Calculated properties

Q: What does PET-OMat-S (machine-learned potential) give for MgCd2Se3 [Cmc21]?
A: The E_form is -0.83 eV atom⁻¹.

Task: estimate the rVV10 result for V2SSeTe2 [P3m1, No. 156].
Answer: E_form -0.53 eV atom⁻¹

Task: estimate the PBEsol result for Al4SbPBi2 [I-4].
Answer: E_form -0.09 eV atom⁻¹

Task: estimate the PBEsol result for Ta2Nb2Ru [I4/mmm, No. 139].
Answer: E_form -0.22 eV atom⁻¹

Task: estimate the HSE06 result for Pt3Pd [Pm-3m, No. 221].
Answer: E_form -0.04 eV atom⁻¹

Task: estimate the PBEsol+D3(BJ) result for Mg2CdZnSe4 [Cm, No. 8] (remark: doubtful: it includes the strain energy of another functional's geometry).
Answer: E_form -0.83 eV atom⁻¹

Task: estimate the r²SCAN result for RbK3I4Br2Cl2 [P1, No. 1].
Answer: E_form -1.50 eV atom⁻¹

Task: estimate the PBEsol result for Ti2AlO [P63/mmc, No. 194].
Answer: E_form -1.56 eV atom⁻¹

Q: What does rSCAN give for Nb3Pd [Pm-3n, No. 223]?
A: The E_form is -0.17 eV atom⁻¹.

Q: What does MACE-MPA-0+D3(BJ) (machine-learned potential) give for CdGeN2 [I-42d]?
A: The E_form is -0.10 eV atom⁻¹.

Q: What does mBEEF give for Ca2TiPbO6 [Fm-3m, No. 225]?
A: The E_form is -2.51 eV atom⁻¹.

Q: What does TM give for NbFe4 [I4/mmm, No. 139]?
A: The E_form is 0.01 eV atom⁻¹.